DFT results

1. Tm3Ni2In4 [P-3m1]: r2SCAN meta-GGA (remark: 4f moments left out) magnetic moment per atom 0.00 μ_B/atom
2. K2HfCl6 [I4/m]: r2SCAN+rVV10 magnetic moment per atom 0.00 μ_B/atom
3. ZrIrAl5 [P4/mmm]: r2SCAN meta-GGA magnetic moment per atom 0.00 μ_B/atom
4. rock-salt SnAs [Fm-3m]: DFT (PBE) magnetic moment per atom 0.00 μ_B/atom
5. AlRhF6 [R-3]: r2SCAN meta-GGA magnetic moment per atom 0.00 μ_B/atom
6. ReTeSe [F-43m]: r2SCAN+rVV10 magnetic moment per atom 0.00 μ_B/atom
7. DyIr3B2 [P6/mmm]: r2SCAN meta-GGA (remark: 4f moments left out) magnetic moment per atom 0.00 μ_B/atom
8. BaPb3 [Pm-3m]: DFT (PBE) magnetic moment per atom 0.00 μ_B/atom